Compound, Symmetry, Functional, Theoretical density [g/cm³], Energy relative to competing phases [meV atom⁻¹], Cohesion energy [eV atom⁻¹], D(EF) [per eV per atom]
LuNiAl4, "Cmcm, orthorhombic", DFT-r2SCAN, 5.73, 8, 4.44, 0.30